First-principles data

With r2SCAN, we obtain for GdNb2O6 [P-1] an electron density of states mass of 6.6 m_e, an effective density of conduction states at 300 K of 4.2e+20 per cm³, a distance to the conduction bottom of the other spin of 0.12 eV, a hole mass of 2.3 m_e and a hole density of states mass of 3.4 m_e.
With r2SCAN, we obtain for Cs2AgF6 [I4/mmm, #139] an electron density of states mass of 4.9 m_e, an effective density of conduction states at 300 K of 2.7e+20 per cm³, a hole density of states mass of 18 m_e, an effective density of valence states at 300 K of 1.8e+21 per cm³ and a distance to the next valence band of its spin of 0.91 eV.